Q: What does ωB97X-D3(BJ) give for gaseous VCpF⁺ (triplet, cation of: (cyclopentadienyl)fluorovanadium)?
A: The V partial atomic charge (Hirshfeld) is 0.75 e, the Hirshfeld charge on the Cp ligand is 0.42 e, the F partial atomic charge (Hirshfeld) is -0.18 e, the Hirshfeld spin density on V is 1.99, the sum of Hirshfeld atomic spin populations over the Cp ligand is 0.03 and the Hirshfeld spin density on F is -0.02.